Calculated properties

[r²SCAN] Sr2InAlS5 [#36]: n(In 5s) per atom summed over filled states = 0.9, VBM-referenced center of mass of the occupied In 5s partial DOS = -5.58 eV, n(In 5p) per atom summed over filled states = 1.6, n(Al 3p) per atom summed over filled states = 1.6, n(S 3p) per atom summed over filled states = 5.0, VBM-referenced center of mass of the occupied S 3p partial DOS = -1.62 eV
[r²SCAN] BaPt2Au4 [#139]: n(Ba 5p) per atom summed over filled states = 6.0, mean energy of the filled barium 5p states measured from the Fermi level = -13.08 eV, n(Pt 5d) per atom summed over filled states = 9.2, mean energy of the filled platinum 5d states measured from the Fermi level = -2.33 eV, n(Au 5d) per atom summed over filled states = 9.7, mean energy of the filled gold 5d states measured from the Fermi level = -4.17 eV
[r2SCAN+rVV10] BiOF [Pnma]: n(Bi 6s) per atom summed over filled states = 1.8, VBM-referenced center of mass of the occupied Bi 6s partial DOS = -7.97 eV, n(Bi 6p) per atom summed over filled states = 1.2, VBM-referenced center of mass of the occupied Bi 6p partial DOS = -3.76 eV, n(O 2p) per atom summed over filled states = 5.0, VBM-referenced center of mass of the occupied O 2p partial DOS = -2.37 eV
[r2SCAN+U] LaNiIrO6 [#149]: n(Ir 5d) per atom summed over filled states = 6.0, VBM-referenced center of mass of the occupied Ir 5d partial DOS = -4.90 eV, n(O 2p) per atom summed over filled states = 4.8, VBM-referenced center of mass of the occupied O 2p partial DOS = -3.11 eV